G₀W₀@r²SCAN, before the exciton run on potassium trichloride (KCl3) (#205) finished: computed band gap by G0W0, before the exciton = 5.77 eV